DFT results

formula & symmetry & case & method & DOS within ~0.4 eV of EF [states/eV per atom] \\
\hline
Ta4Nb4CN3 & P3m1 & Sb substituting for Ta (site 2 of 4), 1 in 16 & DFT-HSE06 & 0.344 \\
tetragonal Ag3Al5 & P4mm, #99 & - & DFT-r2SCAN & 0.290 \\